Crystal	System	Functional	Remark	Result
O vacancy capturing one H in amorphous In-Sc-O (In:Sc = 5:1)	Fermi level at the CB minimum, reservoirs ½O2 and ½H2	hybrid DFT (HSE06)	a learned potential made the glass; not checked against measurements; some of its traps are shallow in r2SCAN, and may ionise in a larger cell; at some sites another trap is over 1 eV lower	standard deviation of the formation energy over sites, charge state -1 0.56 eV
interstitial hydrogen in amorphous aluminum tin zinc oxide (Al:Sn:Zn = 1:2:4)	q = -1, hydroxyl, r(O–Zn) = 2.07 Å, r(O–Sn) = 2.08 Å, r(H···O) = 1.83 Å for the next-nearest O	DFT (r2SCAN)	a learned potential made the glass; this method's wavenumbers just missed their lab check	ν_O-H (harmonic) 3510 cm⁻¹; R_O-H 0.975 Å; Bader charge on H 0.61 e